Simulation summary

Within r2SCAN meta-GGA, AlRhTm (Pnma, No. 62) is found to have a ρ of 9.01 g cm⁻³, a formation energy with respect to competing phases of -48 meV atom⁻¹ and a DOS at the Fermi level of 0.49 per eV per atom.
Within r2SCAN+rVV10, diamond-cubic Ge (Fd-3m) is found to have a ρ of 5.34 g cm⁻³ and an atomisation energy per atom of 4.06 eV per atom. In experiments on it, the density is 5.33 g/cm³ (300 K, intrinsic) and the cohesive energy is 372 kJ/mol (0 K).
Within r2SCAN meta-GGA, Ni2AuAl (P4/mmm) is found to have a ρ of 11.13 g cm⁻³, a formation energy with respect to competing phases of 30 meV atom⁻¹, an atomisation energy per atom of 4.44 eV per atom and a DOS at the Fermi level of 0.27 per eV per atom.
Within r2SCAN meta-GGA, Nb$_{15}$IrN$_{20}$ (Cm, No. 8) is found to have a ρ of 7.66 g cm⁻³, a formation energy with respect to competing phases of 101 meV atom⁻¹, an atomisation energy per atom of 6.62 eV per atom and a DOS at the Fermi level of 0.23 per eV per atom.